* InAl3As4 (P-43m), Er on Al's site, an ordered alloy, in the growth that favours it most, with chemical potentials relative to the elements of -3.52 eV for Er and -1.25 eV for Al: r2SCAN with HSE06 band edges (remark: the defect may not keep this charge in a larger cell; the guest's 4f shell is frozen; not checked against measurements) formation energy at the VBM for charge state -1 4.28 eV, formation energy at the VBM for charge state -2 7.03 eV